Computed values

Crystal & Symmetry & Case & Method & Remark & Result \\
\hline
RaCuB2O5 & C2 & Cr replacing Cu (Cr_Cu), 1 of 6 replaced & DFT-HSE06 & - & calculated gap between the highest occupied and lowest unoccupied levels 2.480 eV; total spin magnetic moment of the cell 9 μ_B; largest atomic spin magnetic moment 3.198 μ_B \\
Cd6HgTe7 & R3m & neutral Cd antisite on the Te site (Cd_Te) (site 2 of 7), 42-atom supercell, referenced to the pure elements & DFT-PBEsol & doubtful & energy of formation 2.88 eV \\
Ba2CaWO6 & Fm-3m & (110) surface, 11.8 Å film & DFT (LDA) & doubtful: it includes the strain energy of another functional's geometry & surface energy γ 1.06 J/m^2 \\
Al3PAs2 & P63mc & - & DFT-HSE06 & - & heat of formation -0.65 eV atom⁻¹ \\
Cu3ZnAl2 & Imma & - & r2SCAN+D3(BJ) & - & near-Fermi-level density of states (DOS, window half-width ≈ 0.4 eV) 0.173 states/eV per atom \\
Ti4GeN2 & Cmcm & Pb replacing Ti (Pb_Ti) (14-fold site), 1 of 24 replaced & DFT-HSE06 & - & near-Fermi-level density of states (DOS, window half-width ≈ 0.4 eV) 0.363 states/eV per atom \\
ZrS & P4/nmm & - & SCAN & - & near-Fermi-level density of states (DOS, window half-width ≈ 0.4 eV) 0.583 states/eV per atom \\
AuCu2Sn3 (10-10) & P-3m1 & 7.3 Å thick layer & HSE12s & doubtful: it includes the strain energy of another functional's geometry & surface energy γ 0.78 J/m^2 \\
LiCl2 (100) & P-1 & 17.5 Å thick layer & BLYP+D3 & doubtful: it includes the strain energy of another functional's geometry & surface energy γ 0.27 J/m^2 \\
Nb3Ru5Co2Ag2 & Pm & neutral Nb antisite on the Co site (Nb_Co) (next to 1 Co, 4 Nb and 7 Ru), 24-atom supercell & DFT-r2SCAN & - & near-Fermi-level density of states (DOS, window half-width ≈ 0.4 eV) 0.689 states/eV per atom; spin polarization around the Fermi energy -10.47 %; total spin magnetic moment of the cell 4.519 μ_B; largest atomic spin magnetic moment 1.739 μ_B \\
MnZn11Ga & Cm & - & DFT-r2SCAN & - & heat of formation 0.04 eV atom⁻¹ \\
Nb2Cu3Al (10-10) & P6_3/mmc & 12.8 Å thick layer & HSE12s & - & near-Fermi-level density of states (DOS, window half-width ≈ 0.2 eV) 0.511 states/eV per atom; largest atomic spin magnetic moment 0.779 μ_B \\
B4TeSe3S4 & P1 & - & PET-MAD-S 1.6+D3(BJ) (machine-learned potential) & - & heat of formation -0.28 eV atom⁻¹ \\
ordered PbS0.5Se0.375Te0.125 & P-1 & neutral Te antisite on the S site (Te_S) (site 1 of 2), 32-atom supercell, referenced to the pure elements & PET-OMat-S (machine-learned potential) & - & energy of formation 0.47 eV \\
Ta4Nb2C5 (110) & C2/m & 13.5 Å thick layer & r2SCAN+SOC & doubtful: it includes the strain energy of another functional's geometry & surface energy γ 2.94 J/m^2 \\
TaW2N3 & P3m1 & neutral W vacancy (V_W) (site 3 of 4), 48-atom supercell & r2SCAN+rVV10 & - & near-Fermi-level density of states (DOS, window half-width ≈ 0.4 eV) 0.470 states/eV per atom \\